DFT results

With r2SCAN, we obtain for Ca4IrGa (C2/c) a CIE 1976 lightness of 79, an a* of 0.00, a CIELAB yellow-blue coordinate b* of 9 and a chroma in the CIE L*a*b* colour space of 9.
Calculations on Ba₅Ta₂O₉(O₂) (C2/c) with r2SCAN yield an incompressibility of 84 GPa.
With r2SCAN, we obtain for ScPt₅Ge (scandium platinum germanide) (P4/mmm) a (ρλ)_max (worst transport axis) of 27.2 ×10⁻¹⁶ Ω m².
With HSE06, we obtain for Cs2LiInP2 (Ibam) a theoretical direct band gap of 1.97 eV and a theoretical energy gap including spin-orbit interaction of 1.89 eV.
With r2SCAN + SOC, we obtain for CaBi2S4 (Pnma) a r2SCAN gap with SOC of 1.15 eV.
Calculations on ZrCuZn₂ intermetallic (F4̄3m) with r2SCAN yield a Fermi-level density of states of 0.32 per eV per atom.
Calculations on YbZnIn intermetallic (P6₃/mmc) with r2SCAN yield a spectral extent of optical hyperbolicity of 0.00 eV and an average interband contribution to Im(ε) in the 800–2500 nm range of 35.
Calculations on C₁₈H₁₆ClNO (P2₁) with r2SCAN+rVV10 shifted to the HSE06 gap yield a refractive index n (λ → ∞) of 1.78, a high-frequency relative permittivity of 3.16, a refractive index at 589 nm of 1.83, a zero-frequency electronic birefringence Δn(0) of 0.183, a birefringence at 589 nm of 0.219 and an Abbe value of 21.
With r2SCAN, we obtain for Y3NiIn3Ge2 (P-62m) a cell volume per atom of 21.6 Å³/atom.
With r2SCAN+rVV10, we obtain for Ba2TeBr2F (Ibam) a formation energy from the elements of -2.67 eV atom⁻¹.
Calculations on MgFeGeO4 (Imma) with r2SCAN+U yield a hull distance of 0.0 meV atom⁻¹ and a density of 4.95 g/cc.
With r2SCAN, we obtain for Fe3Ir4 (I4/mmm) a magnetisation μ0M of 0.35 T and a spin polarization at the Fermi level of 8 %.
With r2SCAN, we obtain for NbPd₁₂In₃ intermetallic (P4/mmm) a CIE 1976 lightness of 84, an a* of 0.00, a CIELAB yellow-blue coordinate b* of 6 and a chroma in the CIE L*a*b* colour space of 6.
Calculations on Zr₂CoCu intermetallic (P4/mmm) with r2SCAN yield a volume-specific absorption cross-section σ_abs/V of a small sphere in H₂O (400–700 nm) of 15 μm²/μm³ and a volume-specific absorption cross-section σ_abs/V of a small sphere in H₂O (700–1350 nm) of 7.0 μm²/μm³.
With r2SCAN, we obtain for ScZrTi intermetallic (P6̄m2) a 3d-projected local density of states at the Fermi level per eV per scandium atom of 0.63, a 4d-projected local density of states at the Fermi level per eV per zirconium atom of 0.73 and a 3d-projected local density of states at the Fermi level per eV per titanium atom of 1.05.
With r2SCAN, we obtain for Hf₂Pd₉Ag intermetallic (P4/mmm) a Re εr at 633 nm wavelength of 21 and an imaginary part of the dielectric constant at a wavelength of 633 nm of 27.